Simulation summary

We ran PBEsol on chlorine on the fluorine site (Cl$_{\mathrm{F}}$) in cubic potassium copper fluoride (8.33% Cl) and found that its density of states within about 0.4 eV of the Fermi level is 0.322 states/eV per atom.

We ran r²SCAN+SOC on a neutral missing selenium atom (v$_{\mathrm{Se}}$) (5-fold site) in Sr$_3$La$_3$ScSe$_8$ [No. 166] (30-atom cell) and found that its density of states within about 0.4 eV of the Fermi level is 0.456 states/eV per atom.

When a (100)-oriented SrPd$_2$InSi surface [No. 129] (4.3 Å film) is calculated with HSE06, the calculated band gap is 0.00 eV.

When a neutral Bi-on-Cu antisite in Cs5CuBi2 [R-3m] (32-atom cell) is calculated with r²SCAN+D4 (remark: doubtful), the calculated widest gap near the Fermi level is 0.514 eV.

When a neutral native copper interstitial (Cu$_{\mathrm{i}}$) in Sc$_5$Cu$_2$ [No. 15] (28-atom cell, Cu-rich) is calculated with PET-OMat-S (machine-learned potential), the defect formation energy is 0.14 eV.

When a neutral La interstitial in La2H2Cl3I [P3m1] (32-atom cell, from the pure elements) is calculated with SevenNet-l3i5+D3(BJ) (machine-learned potential) (remark: doubtful: the cells may differ in a second way, such as a distortion that only some of them made, so their differences needn't come from the stated change), the defect formation energy is -1.42 eV.

When gallium on the zinc site (Ga$_{\mathrm{Zn}}$) (site 1 of 2) in Au$_{10}$Zn$_2$Bi [No. 2] (1 in 4) is calculated with mBEEF (remark: doubtful: it includes the strain energy of another functional's geometry), the substitution energy is -0.04 eV.

When a (001)-oriented ordered CaSe$_{0.8}$Te$_{0.2}$ surface [No. 87] (11.9 Å film) is calculated with HSE06, the ionization potential is 5.28 eV.

We ran HSE06 on vanadium on the molybdenum site in A15 Mo$_3$Ge (1 in 24) and found that its density of states within about 0.4 eV of the Fermi level is 0.403 states/eV per atom.

We ran r²SCAN on a (001)-oriented MoAl$_2$ surface [No. 63] (7.3 Å film) and found that its density of states within about 0.2 eV of the Fermi level is 0.690 states/eV per atom.

When a neutral Pt vacancy (14-fold site) in Pt3Ni4Ge4 [P3m1] (33-atom cell, from the pure elements) is calculated with LDA (remark: doubtful: it includes the strain energy of another functional's geometry), the defect formation energy is 1.03 eV.

When manganese on the germanium site (Mn$_{\mathrm{Ge}}$) in Cu$_2$GeSe$_3$ (copper germanium selenide) [No. 8] (1 in 5) is calculated with BLYP, the density of states within about 0.4 eV of the Fermi level is 0.280 states/eV per atom, the spin polarisation near the Fermi level is 22.31 %, the net spin moment of the cell is 3.531 μB and the largest spin moment on one atom is 3.884 μB.

We ran HSE03 on palladium on the platinum site (Pd$_{\mathrm{Pt}}$) (10-fold site) in Fe2P-type Pt$_2$Ge [No. 189] (16.7% Pd) (remark: doubtful) and found that its density of states within about 0.4 eV of the Fermi level is 0.213 states/eV per atom.

We ran r²SCAN on arsenic on the silicon site (As$_{\mathrm{Si}}$) (next to 3 Co and 1 Ni) in TaCoNiSi$_3$ [No. 160] (1 in 12) and found that its lattice constant a is 3.870 Å, its lattice constant c is 19.44 Å, its mean distance from the doped site to its 4 nearest neighbours is 2.373 Å and its change in volume per atom is 0.944 %.

When a (10$\bar{1}$0)-oriented Au$_2$Ag$_7$ surface [No. 189] (13.7 Å film) is calculated with r²SCAN+SOC, the density of states within about 0.2 eV of the Fermi level is 0.261 states/eV per atom.

When a (10$\bar{1}$0)-oriented LaPt$_4$Zn$_2$Al surface [No. 166] (6.2 Å film) is calculated with PBEsol, the calculated band gap is 0.00 eV.

We ran r²SCAN+SOC on a (001)-oriented Sc$_2$SbSe surface [No. 62] (20.2 Å film) and found that its work function is 2.38 eV.

We ran PBEsol on a (11$\bar{2}$0)-oriented Ti$_2$GaC surface [No. 160] (9.1 Å film) and found that its density of states within about 0.2 eV of the Fermi level is 0.724 states/eV per atom.

We ran rMS-RPBEl on Rh2CoAl [Fm-3m] and found that its density of states within about 0.2 eV of the Fermi level is 1.151 states/eV per atom, its mean Fermi velocity is 1.908 10⁵ m/s, its spin polarisation near the Fermi level is -40.61 % and its largest spin moment on one atom is 1.990 μB.

We ran HSE06 on a neutral missing nickel atom (v$_{\mathrm{Ni}}$) in La$_2$Ni$_2$GeSi [No. 99] (24-atom cell, from the pure elements) (remark: doubtful: it includes the strain energy of another functional's geometry) and found that its defect formation energy is 1.50 eV.

When a neutral vanadium antisite on the nickel site (next to 12 Ni) in VNi$_7$ [No. 225] (32-atom cell, Ni-rich) is calculated with MACE-MPA-0 (machine-learned potential), the defect formation energy is -1.08 eV.

We ran HSE06 on ScZrGe [No. 129] and found that its density of states within about 0.2 eV of the Fermi level is 0.385 states/eV per atom.

When Co$_2$Pt$_2$NiAl$_5$ [No. 38] is calculated with r²SCAN, the lattice constant a is 3.075 Å, the lattice constant b is 4.089 Å, the lattice constant c is 20.43 Å, the density is 9.073 g/cm³, the mean distance to the nearest neighbour is 2.488 Å and the mean distance from Co to its 8 nearest neighbours is 2.514 Å.

We ran PBEsol on a neutral nitrogen interstitial defect (N$_{\mathrm{i}}$) in Pt$_8$Au [No. 139] (27-atom cell) and found that its density of states within about 0.4 eV of the Fermi level is 1.248 states/eV per atom.